{"compound": "cluster of 4 antimony atoms on a silanized, (101)-oriented α-cristobalite SiO₂ substrate with 2.4 trimethylsilyloxy and 2.4 OH groups per square nanometre", "system": "putative global minimum, unreacted with the surface", "method": "DFT-PBEsol", "remark": "the same calculation in r2SCAN+rVV10 missed its lab check; may include a change of the surface itself", "energy released per atom on forming the adsorbed cluster from free gas-phase atoms (positive if exothermic) [eV]": 2.65}
{"compound": "atomic F adsorbed on Si-terminated IrSi(011) (axes b < a < c) precovered with 5.1 Cl per nm²", "system": "1.57 nm² cell", "method": "optB88-vdW//rev-vdW-DF2", "remark": "the same calculation in rev-vdW-DF2 missed its lab check on clean surfaces", "E_ads (negative if bound) [eV]": -4.65, "weakening of adsorption relative to the clean surface (positive if weaker) [eV]": 0.84}
{"compound": "ordered Mg₀.₅Zn₀.₅Se", "space_group": "P4̄m2, tetragonal", "system": "P at the Mg position, ordered alloy", "method": "r2SCAN+rVV10", "net atomic charge of P from Bader analysis, defect charge state +3 [e]": 0.55, "net atomic charge of P from Bader analysis, defect charge state +2 [e]": 0.49, "net atomic charge of P from Bader analysis, defect charge state +1 [e]": 0.49, "net atomic charge of P from Bader analysis, defect charge state 0 [e]": 0.22, "net atomic charge of P from Bader analysis, defect charge state -1 [e]": -0.13}
{"compound": "Si₃₆O₇₅H₆ model of amorphous SiO₂ with a 1:6 OH-to-Si ratio", "system": "reaction Si-OH + CH3OH → Si-OCH3 + H2O of one molecule with one Si-OH bond, at one 1.61 Å bond selected for a low transition-state energy, attacked Si coordinated by 4 O, leaving O by 1 H and 1 Si, Si–O–H angle 120°", "method": "transition-state theory on r2SCAN+rVV10", "remark": "not checked against measurements; the glass is a bond-switching model; no tunnelling or back reaction", "log10(A/s⁻¹) at 25 °C (ZPE term included in A)": 14.4, "log10 of the reaction rate constant k in s⁻¹ at 400 °C, starting from the molecular precursor state beside the bond": 6.7, "log₁₀ of the pseudo-first-order rate constant per bond in s⁻¹, in equilibrium with gas at 1 bar and 400 °C": 0.6, "log10(A/s⁻¹) at 400 °C (ZPE term included in A)": 13.6, "log10 of the reaction rate constant k in s⁻¹ at 900 °C, starting from the molecular precursor state beside the bond": 9.4, "log₁₀ of the pseudo-first-order rate constant per bond in s⁻¹, in equilibrium with gas at 1 bar and 900 °C": 2.2}